First-principles data

Within r²SCAN+DMFT on the frontier bands at 600 K, paramagnetic, AlVO₃ in R3̄, rhombohedral is found to have a gap of the paramagnet by DMFT on the frontier bands of 2.8 eV and a lasting local moment by DMFT on the frontier bands of 2 μB.

VO₂ in P2₁/c, monoclinic (bands: r2scan, kelvin: 600) was studied in r²SCAN+DMFT on the frontier bands at 600 K, paramagnetic, where its gap of the paramagnet by DMFT on the frontier bands equals 1.6 eV and its lasting local moment by DMFT on the frontier bands equals 1 μB. In the lab, VO2 (monoclinic M1, P21/c) shows an optical gap of 0.6 eV (insulating phase).